PBEsol on HSE06 bands + spin-orbit coupling run on ScLiSSe (space group R3m) finished: electron mobility averaged over all directions at 300 K = 18.65 cm²/Vs, electron mobility in the ab plane at 300 K = 22.90 cm²/Vs, c-axis electron mobility at 300 K = 10.15 cm²/Vs, μ_h (300 K, directional average) = 56.61 cm²/Vs, μ_h in the basal plane at 300 K = 77.93 cm²/Vs, μ_h (∥ c, 300 K) = 13.96 cm²/Vs
PBEsol run on RbSbO2 (space group C2/c, no. 15) finished: atomic volume = 20.7 A^3/atom
optB88-vdW run on CdZnHg2SeTe3 (space group Cm, no. 8) finished: maximum zone-centre vibrational frequency of the computational cell = 184.5 cm^-1
r2SCAN run on NaCeSe2 (space group R-3m, no. 166) finished: total magnetic moment per atom = 0.25 μB/atom
r2SCAN run on Mg7Se6Te (space group R3m) finished: formation energy = -1.40 eV atom⁻¹
PBEsol run on Hg3SSe2 (space group P3m1, no. 156) finished: wavenumber of the lowest-lying optical phonon at the Brillouin zone centre (negative if imaginary) = 16.36 cm^-1, direction-averaged lattice contribution to the thermal conductivity at 300 K = 0.697 W m-1 K-1, lattice thermal conductivity κ_⊥ (normal to c) at 300 K = 0.695 W m-1 K-1, average κ_L at 300 K (isotopically pure) = 0.698 W m-1 K-1
HISS run on Zr2AuAl3 (space group R-3m, no. 166) finished: average DOS within approximately ±0.2 eV of the Fermi level = 0.504 states/eV per atom
SevenNet-l3i5 (machine-learned potential) run on Y2GeO5 (space group Cmc2_1, no. 36), (001) plane strained biaxially by -1% finished: E_strained − E_unstrained = 1.899 meV atom⁻¹, average in-plane stress (tensile positive) = -2.201 GPa
MS1 run on HfThSi2O8 (space group I-4m2, no. 119) finished: directional harmonic mean hole mass ⟨1/m_h*⟩⁻¹ = 1.223 m₀, mixing enthalpy with respect to I41/amd ThSiO4 and I41/amd HfSiO4 = 68.20 meV atom⁻¹
PBEsol run on HfTaGe (space group Fmmm, no. 69) finished: computed band gap = 0.00 eV
PET-OMAD-S (machine-learned potential) run on Zr2N (space group R-3m) finished: formation energy = -1.36 eV atom⁻¹
PBEsol run on Cu2GeTe3 (space group Imm2, no. 44), (010) plane strained biaxially by -1% finished: average DOS within approximately ±0.2 eV of the Fermi level = 0.169 states/eV per atom, E_strained − E_unstrained = 1.730 meV atom⁻¹, average in-plane stress (tensile positive) = -1.091 GPa
r2SCAN run on Cr3MnIn2 (space group P4mm, no. 99) (remark: doubtful) finished: mass density = 7.205 g/cm³, average nearest-neighbor distance = 2.717 Å, unit-cell edge length a = 3.230 Å, lattice parameter c = 9.732 Å, mean bond length between the In site and its 14 nearest neighbours = 3.018 Å
HSE06 run on Al2BAs3 (space group P3m1, no. 156), uniaxial strain ∥ [0001]: +0.5% finished: computed minimum direct band gap = 1.218 eV
LDA run on Zn2VO4 (space group Fd-3m) (remark: doubtful: it includes the strain energy of another functional's geometry) finished: formation energy = -1.98 eV atom⁻¹
BEEF-vdW run on Ir5Pt3 (space group P4/mmm, no. 123) finished: average DOS within approximately ±0.2 eV of the Fermi level = 1.402 states/eV per atom
SevenNet-0 (machine-learned potential) run on Ga3AlP2Sb2 (space group P3m1, no. 156), with the lattice vectors of Ga3AlAs2Sb2 (remark: without LO-TO splitting) finished: maximum zone-center phonon frequency (no LO-TO splitting) = 380 cm^-1
HSE06 run on LaRhAu2 (space group I4/mmm, no. 139) finished: atomic volume = 19.7 A^3/atom
HSE06 run on YRu2In2C (space group P4/mmm, no. 123) finished: atomic volume = 17.4 A^3/atom
PBEsol run on BaMgPH (space group P63mc) finished: atomic volume = 22.4 A^3/atom
HSE06 run on InTaO4 (space group Cmmm, no. 65), uniaxial strain ∥ [100]: -1% finished: computed minimum direct band gap = 4.132 eV
HSE06 run on MgAg2GeSe4 (space group I-42m, no. 121) finished: computed band gap = 1.19 eV
PET-OMAD-S (machine-learned potential) run on Ge4STe3 (space group R-3m) finished: B_0 = 56 GPa
r2SCAN run on CdHgZnS3 (space group P3m1, no. 156) finished: formation energy = -0.65 eV atom⁻¹
PBEsol run on MgCdZn2 (space group Cmmm, no. 65) (remark: doubtful) finished: mean Fermi speed = 11.24 10⁵ m/s
HSE06 run on alpha-VIr, uniaxial strain ∥ [010]: +2.4% finished: wavenumber of the lowest-lying optical phonon at the Brillouin zone centre (negative if imaginary) = 125.5 cm^-1
r²SCAN+SOC run on YZrSnC (space group P-6m2) finished: average DOS within approximately ±0.2 eV of the Fermi level = 0.293 states/eV per atom
HSE06 run on MoInO4 (space group Cmmm, no. 65) (remark: without LO-TO splitting) finished: maximum zone-center phonon frequency (no LO-TO splitting) = 821 cm^-1
PET-OMAD-S (machine-learned potential) run on MoAl (space group P4/nmm) finished: arithmetic mean of the Voigt and Reuss shear moduli = 81.46 GPa, Hill-averaged Young's modulus = 210.8 GPa, C11 = 247.1 GPa, C12 = 154.0 GPa, C13 = 128.5 GPa, C33 = 226.2 GPa
PBEsol run on Ba2SrO3 (space group P-3m1, no. 164) finished: atomic volume = 19.3 A^3/atom
PBEsol run on wurtz-stannite Ag2CdSiS4, (010) plane strained biaxially by -0.8% finished: wavenumber of the lowest-lying optical phonon at the Brillouin zone centre (negative if imaginary) = 32.25 cm^-1
r2SCAN run on Y2Al (space group I4/mcm), on the lattice of Y2Ga finished: out-of-plane (c-axis) ρλ product = 12.62 10⁻¹⁶ Ω m²